[HSE06] monoclinic Ti2V6C4AsP3 (space group Cm): density of states within about 0.4 eV of the Fermi level = 0.286 states/eV per atom
[HSE06] covellite CuS (space group P63/mmc): density of states within about 0.4 eV of the Fermi level = 0.235 states/eV per atom
[HSE12] trigonal NbW2MoS8 (space group P3m1): density of states within about 0.4 eV of the Fermi level = 0.157 states/eV per atom
[LDA] TiZr3S4Se4 (space group P3m1), on the lattice of TiW3S4Se4: density of states within about 0.4 eV of the Fermi level = 0.586 states/eV per atom
[TPSS] tetragonal CrPd9Ag2 (space group P4/mmm), FM ordering: density of states within about 0.4 eV of the Fermi level = 1.126 states/eV per atom, spin polarisation near the Fermi level = 21.57 %, largest spin moment on one atom = 2.945 μB
[SG4] monoclinic KHf2PbO6 (space group C2/c): density of states within about 0.4 eV of the Fermi level = 0.218 states/eV per atom
[HLE17] RuRhNi2Cu8 (space group I4/mmm): density of states within about 0.4 eV of the Fermi level = 0.544 states/eV per atom, largest spin moment on one atom = 1.786 μB
[r2SCAN] CaCoGe (space group Pnma), at 6 GPa: density of states within about 0.4 eV of the Fermi level = 0.684 states/eV per atom, shear modulus (Hill average) = 56.07 GPa, Young's modulus (Hill average) = 144.6 GPa, enthalpy relative to the P4/nmm structure = 56.54 meV/atom, Poisson's ratio (Hill average) = 0.290, longitudinal speed of sound in a polycrystal = 5.701 km/s
[PBEsol+SOC] SrCu4Sn2 (space group I4/mcm): density of states within about 0.4 eV of the Fermi level = 0.287 states/eV per atom
[PBEsol] orthorhombic Ti3WO8 (space group Immm): density of states within about 0.4 eV of the Fermi level = 0.524 states/eV per atom, spin polarisation near the Fermi level = 7.57 %, largest spin moment on one atom = 0.119 μB
[TM] Ni8AuPdSn2 (space group P3m1): density of states within about 0.4 eV of the Fermi level = 1.120 states/eV per atom
[r2SCAN] orthorhombic indium monoantimonide (space group Pmna), uniaxially strained by -3% along [001]: density of states within about 0.4 eV of the Fermi level = 0.491 states/eV per atom, uniaxial stress, positive in tension = -2.700 GPa